[r²SCAN] copper incorporated on the aluminum sublattice at the Σ5 (210) symmetric tilt grain boundary about [001] in CsCl-type RuAl, solute coverage of 0.84 nm⁻² (remark: not checked against measurements): segregation energy relative to the equivalent site in bulk RuAl (negative if bound), most stable site = -0.51 eV